Calculated properties

crystal; theory; freeze-out temperature [K]
GaP with 1.2×10¹⁶ cm⁻³ Mg at +0.43% strain; effective-mass theory with HSE06 parameters and dopant level, in ionisation statistics; 114
Si with 5×10¹⁶ cm⁻³ Ga at +0.27% strain; effective-mass theory with HSE06 parameters and dopant level, in ionisation statistics; 149